Computed values

| Formula | Symmetry | Case | Theory | Remark | Surface energy σ [J m⁻²] | expt. |
|---|---|---|---|---|---|---|
| NaGdI4 | P2/c | (120) face | r²SCAN | - | 0.1 | - |
| ordered CdSiSb0.5As1.5 | C2 | (201) face | r2SCAN+rVV10 | - | 0.8 | - |
| CeIr3 | R-3m | (10-11) face | r²SCAN | - | 2.0 | - |
| Tl2Ru2O7 | Fd-3m | (111) face | r²SCAN | - | 1.0 | - |
| Rh3Si4 | Pnma | (111) face | r²SCAN | - | 1.7 | - |
| Zr3CuO | Cmcm | (001) face | r²SCAN | - | 1.9 | - |
| Sc6TcPd5 | Cmmm | (010) face | GGA-PBEsol | - | 1.3 | - |
| OsIn32As7P24 | P2 | (011) face | r2SCAN+rVV10 | - | 0.8 | - |
| ZrIr2 | Fd-3m | (111) surface | r²SCAN | - | 2.4 | - |
| RbP3O8 | Pc | (001) face | r²SCAN | - | 0.2 | - |
| CaLa3AlS7 | P63 | (20-21) face | r²SCAN | - | 0.7 | - |
| Na2TlSb | Fm-3m | (210) face | r2SCAN+rVV10 | - | 0.5 | - |
| SrCdGa3 | I-4m2 | (110) face | r²SCAN | - | 0.9 | - |
| ScVB4 | P6/mmm | (10-13) face | GGA-PBEsol | - | 3.3 | - |
| fcc indium | - | (100) face | r2SCAN+rVV10 | - | 0.5 | In (I4/mmm): mean surface energy = 0.63 J/m² (generally measured just below the melting point) |
| NdAsO4 | P21/c | (001) surface | r²SCAN | - | 0.7 | - |
| TiTa3B4 | Pmm2 | (112) face | r²SCAN | - | 3.5 | - |
| GeC6As2H18Cl4 | P21/c | (102) face | r2SCAN+rVV10 | - | 0.1 | - |
| Zr2Ga3 | Fdd2 | (111) surface | r²SCAN | - | 1.8 | - |
| trigonal dititanium carbide | R-3m | (10-14) face | r²SCAN | - | 2.0 | - |
| L21 ScAu2In | - | (110) face | r2SCAN+rVV10 | - | 1.3 | - |
| ordered CdSe0.2S0.8 | I-4m2 | (001) face | r2SCAN+rVV10 | - | 0.7 | - |
| HfNbN2 | P4/mmm | (110) face | r2SCAN+rVV10 | - | 1.7 | - |
| Ti4Co4Ge7 | I4/mmm | (321) face, without spin polarization | r²SCAN | - | 1.8 | - |
| LaMg2Ni9 | R-3m | (10-17) face | r²SCAN | - | 1.9 | - |
| CsCl-type ZrPd | - | (111) face | DFT-LDA | - | 1.8 | - |
| rubidium cadmium bromide | Pnma | (011) face | r2SCAN+rVV10 | - | 0.3 | - |
| Cs2HgTe | Fm-3m | (210) face | r2SCAN+rVV10 | perhaps lowered by a distortion | 0.3 | - |
| Na5TbMo4O16 | I41/a | (110) face | r²SCAN | - | 0.6 | - |
| Ag2ZnIn2S5 | I-42d | (105) face | r²SCAN | - | 0.5 | - |
| Zr4Ir2N | Fd-3m | (110) face | r²SCAN | - | 2.2 | - |
| Nb5SiB2 T2 phase | - | (001) face | r²SCAN | - | 2.7 | - |